Calculated properties

| Formula | Space group | Functional | Remark | Result | experiment |
|---|---|---|---|---|---|
| A-type La2O3 | - | HSE06+BSE | doubtful | binding energy E_bind of the lowest momentum-direct exciton 0.475 eV; refractive index at 589 nm including excitonic effects 2.201 | refractive index 2 |
| CdTeMoO6 | P-421m | HSE06+BSE | - | binding energy E_bind of the lowest momentum-direct exciton 0.746 eV; lowest dipole-allowed exciton energy 3.719 eV; refractive index at 589 nm including excitonic effects 2.374 | - |